Simulation summary

compound & space group & case & theory & remark & result \\
\hline
FeNiB$_{2}$ (010) & Pmn2$_{1}$ & 5.1 Å film & revPBE & doubtful & D(E) averaged from about 0.2 eV below to about 0.2 eV above E$_{F}$ 0.772 states/eV per atom \\
TaVH & Cm & - & MACE-MPA-0 (machine-learned potential) & - & average volume per atom 11.5 A^3/atom \\
HfZrSi$_{2}$O$_{8}$ & I-4 & - & vdW-DF & - & calculated maximum bandgap in the neighbourhood of the Fermi energy 4.217 eV; calculated HOMO-LUMO gap 4.217 eV \\
LiBSe$_{2}$ (11-20) & P3m1 & 3.5 Å film & GGA-PBE & - & electron affinity 3.32 eV \\
CaZn$_{3}$O$_{4}$ & R3m & fluorine replacing oxygen (F$_{O}$) (site 2 of 4), 25% F & r²SCAN & - & lattice parameter a 3.405 angstrom; unit-cell edge length c 33.52 angstrom; average distance from the dopant site to its 4 nearest neighbors 2.167 angstrom; volumetric strain based on volume per atom 7.328 % \\
InSbTe$_{3}$ & - & ultrathin sheet & HSE06 & doubtful & valence band maximum below the vacuum level 5.08 eV \\
BiSb$_{3}$S$_{2}$Te$_{4}$ & Cm & neutral sulfur antisite on the tellurium site (S$_{Te}$) (site 3 of 4), 30-atom cell, from the pure elements & PBE+D3(BJ) & - & E$_{form}$ -0.28 eV \\
TaWGe$_{2}$Si$_{2}$ & - & (100)-oriented film, about 8 Å thick (on the ordered crystal's own axes), with Sn for the outermost Ge & PW91 & - & vacuum work function 4.47 eV \\